Simulation summary

Calculations on the (100) face of orthorhombic FeMoAs2 (#31) (6.7 Å thick film) with GGA-PBE yield a surface energy of 1.40 J/m². Calculations on the (100) face of orthorhombic ordered Hf0.75Zr0.25N (#44) (6.3 Å thick film) with SevenNet-0 (machine-learned potential) yield a surface energy of 2.07 J/m².